Computed values

| Crystal | Symmetry | Theory | Remark | Calculated band gap [eV] |
|---|---|---|---|---|
| Ag2Te3O8 | P212121 | HSE | - | 2.9 |
| GdIn17As6TeSe35 | P1 | HSE | - | 1.4 |
| Ba3SnO4 | Pmn21 | HSE | - | 2.9 |
| Co3In6Te | I4/mmm | r²SCAN | - | 0.0 |
| ordered Ga0.5Al0.5S | R3m | HSE | - | 2.1 |
| Ni3Pt6AuB | Cmcm | r²SCAN | - | 0.0 |
| KCu2NbS4 | Ama2 | HSE | - | 2.7 |
| CsPt2Se3 | R-3m | HSE | - | 1.8 |
| Pb3Ir2Te3 | R-3 | HSE | - | 0.5 |
| PbSm2ZrO7 | P2/c | HSE | 4f levels left out | 3.4 |
| GaNb5O12 | P-1 | HSE | - | 0.9 |
| V5S4 | I4/m | HSE | - | 1.0 |